Calculated properties

At the MACE-MPA-0 (machine-learned potential) level, ordered Zr0.5Ti0.5Si [Pmmm, orthorhombic] shows a formation energy of -0.5 eV/atom.
According to DFT (PBEsol), the magnesium cobalt fluoride Mg3CoF8 [Cmmm, orthorhombic] has a formation energy of -3.1 eV/atom.
According to PBE+D4, 18H-silicon carbide [P3m1, trigonal] (remark: doubtful: it includes the strain energy of another functional's geometry) has a formation energy of -0.3 eV/atom. When SiC (β, cubic, F-43m) is measured, the formation enthalpy is -65.3 kJ/mol (298 K).
At the DFT (PBEsol) level, FeNbO4 [F222] (remark: doubtful: it includes the strain energy of another functional's geometry) shows a formation energy of -2.2 eV/atom.
At the DFT (r2SCAN) level, the Co-Ni-Ag-Sn compound CoNi3Ag2Sn2 [Pm, monoclinic] (remark: doubtful: it includes the strain energy of another functional's geometry) shows a formation energy of 0.1 eV/atom.
According to MACE-MPA-0 (machine-learned potential), ordered Sn0.5Si0.5O2 [C2/m, monoclinic] has a formation energy of -2.2 eV/atom.
According to DFT (PBE), the Ni-Ag-Sn compound Ni2Ag3Sn2 [Pnma, orthorhombic] has a formation energy of 0.0 eV/atom.
At the PET-MAD-S 1.6+D3(BJ) (machine-learned potential) level, In2SeS [Pm] (Pm order with 50% unlike pairs) shows a formation energy of -0.7 eV/atom.
According to PBE+U, V3NiO4F4 [Ama2, orthorhombic] has a formation energy of -2.6 eV/atom.
According to DFT (PBE), cubic CaNbO3 has a formation energy of -2.7 eV/atom.
At the PBE+U level, the rubidium silver nickel oxide RbAgNiO2 [Cccm, orthorhombic] shows a formation energy of -0.8 eV/atom.
At the SevenNet-0 (machine-learned potential) level, the strontium calcium hafnium oxide Sr2CaHf2O7 [I4mm, tetragonal] shows a formation energy of -3.3 eV/atom.